First-principles data

CuPS in P31 by r2SCAN+rVV10 → bulk modulus 95 GPa